Calculated properties

PBEsol+DMFT predicts that Al3Co4Hf (P4/mmm) has a maximum long-time d-shell magnetic moment in the paramagnetic phase of 0.238 μB and a maximum short-time (τ = 0) d-shell moment of 1.369 μB.

PBEsol+DMFT predicts that HfNb2MoO6 (R3) has a maximum long-time d-shell magnetic moment in the paramagnetic phase of 1.321 μB and a maximum short-time (τ = 0) d-shell moment of 1.879 μB.

PBEsol+DMFT predicts that V substituting for Sn in IrSn2 (Fm-3m) (1 in 16) has a maximum long-time d-shell magnetic moment in the paramagnetic phase of 0.316 μB and a maximum short-time (τ = 0) d-shell moment of 1.889 μB.

PBEsol+DMFT gives PtCoSi (F-43m) a maximum long-time d-shell magnetic moment in the paramagnetic phase of 0.162 μB, a maximum short-time (τ = 0) d-shell moment of 1.377 μB and a quasiparticle mass enhancement factor m*/mb of 1.366.